First-principles data

SrCaNI [P63mc] by r²SCAN => mean atomic volume 24.8 A^3/atom